First-principles data

a shorted capacitor of tetragonal (P4mm) BaTiO3 (001) between NiO2-ended LaNiO3(001) electrodes (17 cation planes thick, ending in BaO, cubic perovskite LaNiO3 strained to fit the film, abrupt single-domain model, at the interface that the polarization points away from) was studied in r2SCAN+rVV10 (remark: not checked against measurements), where its areal density of O(film)–Ni(electrode) contacts equals 6.4 per nm², its min. contact length (film O to electrode Ni) equals 1.83 Å, its mean separation of film O and electrode Ni atoms in contact across the interface equals 1.83 Å, its areal density of Ba(film)–O(electrode) contacts equals 25.4 per nm², its min. contact length (film Ba to electrode O) equals 2.88 Å and its mean separation of film Ba and electrode O atoms in contact across the interface equals 2.88 Å.

Within r2SCAN+rVV10, a P4mm PbZr0.5Ti0.5O3(001) slab between two NiO2-terminated LaNiO3(001) electrodes held at the same potential (17 cation planes thick, ending in PbO, ordered alloy, cubic perovskite LaNiO3 strained to fit the film, abrupt single-domain model, at the interface that the polarization points away from) (remark: not checked against measurements; the electrode is strained by up to 5.1%) is found to have an areal density of O(film)–Ni(electrode) contacts of 6.3 per nm², a min. contact length (film O to electrode Ni) of 1.75 Å, a mean separation of film O and electrode Ni atoms in contact across the interface of 1.77 Å, an areal density of Pb(film)–La(electrode) contacts of 6.3 per nm², a min. contact length (film Pb to electrode La) of 3.84 Å and a mean separation of film Pb and electrode La atoms in contact across the interface of 3.84 Å.